First-principles data

MoTeSe [Pmn21] by r2SCAN => density 7.757 g/cm³, mean distance to the nearest neighbour 2.578 Å, lattice constant a 3.413 Å, lattice constant b 5.772 Å, lattice constant c 6.575 Å, mean distance from the Mo site to its 6 nearest neighbours 2.620 Å